With DFT-HSE06, we obtain for a complex of a substitutional Al impurity at the Zn site and a vacant In site (AlZn–VIn) in IGZO (InGaZnO4) (P2/m, No. 10) (ordered Ga and Zn rows, Q = -1, electron spin 1/2, site: In, coordination: 6 × O (d_avg = 2.19 Å), pseudo-Cs symmetry) a N↑ − N↓ summed over all Al atoms of 0.00 electrons, a N↑ − N↓ summed over all Ga atoms of 0.00 electrons, a N↑ − N↓ summed over all In atoms of -0.01 electrons, a N↑ − N↓ summed over all O atoms of 1.01 electrons and a N↑ − N↓ summed over all Zn atoms of 0.01 electrons.

Calculations on CHCHCHCCH(a) → CHCCHCHC(a) + H(a) on the Si-terminated (10-12) face of NbSi2 with RPBE//rev-vdW-DF2 yield a forward activation barrier from the adsorbed reactant of 1.04 eV.

Calculations on the reaction O-H* + SiH3(NSi2H6) → O-SiH3* + disilazane (first ligand exchange) on silanol-terminated SiO2(101) in the α-cristobalite structure, αOH = 4.9 OH/nm² (single silanols only) (1.63 nm² surface cell) with ωB97M-V//r2SCAN+rVV10 with a CCSD(T) cluster correction (remark: not checked against measurements) yield an energy of adsorption before reaction, with negative values for bound states of -0.52 eV, a reaction energy from separated reactants to separated products of -0.51 eV, a reaction energy excluding product desorption (separated reactants to adsorbed products) of -0.97 eV and an energy required to desorb the gaseous product of 0.46 eV.

Calculations on an In atom (bonded to 6 O at 2.10 to 2.28 Å) in amorphous In-Zn-O with In:Zn = 1:1 (defect-free quenched configuration #1) with r2SCAN with semicore states (remark: such values missed their lab check, which had only other elements; a learned potential made the glass; the sign means little, as η is near 1) yield a C_Q(¹¹⁵In) of -190 MHz.

With CCSD(T)//ωB97X-D3(BJ), we obtain for the gas-phase dissociation SnF(OH)2 → SnF(OH) + OH (remark: not checked against measurements) a bond dissociation energy (BDE) at 0 K of 1.66 eV.

Calculations on a substitutional C impurity at the O site (CO) in monoclinic zirconium dioxide (charge +1, spin 1/2, on the O site with 3 Zr at a mean 2.09 Å, about C1 symmetry, nucleus: Zr with 6 O at 2.08 to 2.26 Å and 1 C at 2.29 Å, 2.29 Å from the atom with the most spin) with PBEsol on HSE06 geometries (remark: this charge is never the stable one; the isotropic part is numerically unsure by about 3 MHz; the isotropic part lacks core polarization) yield a ⁹¹Zr Fermi contact term A_iso of -9.64 MHz.

With DFT-r2SCAN, we obtain for a complex of a substitutional In impurity at the Ga site and a H interstitial (In_Ga–H_i) in gallium nitride (GaN) (charge +1, Cs symmetry, local vibrational mode: the 6th highest of 6, mostly of atoms other than the defect's H, in a phonon gap) (remark: its lab check passed, but had no case like this) a harmonic frequency shift on replacing the defect's hydrogen with deuterium of -11.8 cm^-1, a harmonic H/D frequency ratio with the defect's H replaced by D of 1.028 and a Δω_harm (¹⁴N → ¹⁵N at an N site 1.03 Å from the defect H) of -11.9 cm^-1.

With HSE06 on r2SCAN geometries, we obtain for an O atom (bonded to 1 Ga and 2 Zn; to 2 Ga and 2 Zn without the defect; 3.02 Å from the defect) at an O vacancy holding two H (charge 0; as two H on metals; the missing O was bonded to 2 Ga and 1 Zn; nearest metals Ga at 1.8 Å, Zn at 2.0 Å, Zn at 2.5 Å, Zn at 2.6 Å and Zn at 3.5 Å) in amorphous Ga-Zn-O with Ga:Zn = 1:2 (remark: such values missed their lab check; a learned potential made the glass; includes a lasting rearrangement of the glass) a nuclear quadrupole coupling constant C_Q of ¹⁷O of 3.19 MHz.